Computed values

Formula  Symmetry  Theory  Result
GaTeCl  Pca21  an independent-particle absorption spectrum (r2SCAN+D4, shifted to HSE06's gap)  electronic contribution to the relative permittivity at the independent-particle level 5.39; polarization anisotropy of the absorption onset 0.23 eV; calculated blueshift of the optical absorption onset from the electronic band gap 0.14 eV
TiNiPt2  #123  r2SCAN  density 14.83 g/cm3; signed distance to the hull of all other phases (positive above) -17 meV/atom; cohesive energy 6.00 eV per atom; DOS(E_F) 0.15 per eV per atom
YAgO2  #166  r2SCAN, averaged at 300 K  average effective mass of holes 1.59 m_0
BaCdTiSe4  #82  r2SCAN  cell volume per atom 30.8 A^3/atom